First-principles data

## (0001)-oriented Pr₂O₃ surface (P-3m1), d_slab = 5.9 Å
PBEsol results
magnetic moment per atom: 0.80 μB per atom

## (110)-oriented fcc Co surface, d_slab = 6.1 Å
PBE results
magnetic moment per atom: 1.70 μB per atom